Q: What does DFT-r2SCAN give for a vanadium-on-W substitution in tungsten(VI) oxide (P21/c) (remark: this charge state isn't settled)?
A: The local moment on the V atom (charge +2, in its PAW sphere) is -0.04 μB.

Task: estimate the DFT-r2SCAN result for a vanadium-on-Mg substitution in magnesium aluminum oxide spinel.
Answer: local moment on the V atom (charge +1, in its PAW sphere) 1.84 μB, local moment on the V atom (charge 0, in its PAW sphere) 2.58 μB and local moment on the V atom (charge -1, in its PAW sphere) 2.98 μB